Ba<sub>2</sub>CaNbS<sub>6</sub> in C2/m, at 4 GPa
functional: LDA
density of states within about 0.2 eV of the Fermi energy: 0.557 states/eV per atom

Co<sub>4</sub>W in I4/m
functional: PET-OMat-S (machine-learned potential)
C<sub>44</sub>: 162.0 GPa
Hill-averaged Poisson ratio: 0.281
polycrystalline longitudinal elastic wave velocity v<sub>l</sub>: 5.460 km/s
transverse sound velocity v<sub>t</sub> of the polycrystalline aggregate: 3.016 km/s
Debye temperature derived from elastic moduli: 442.5 K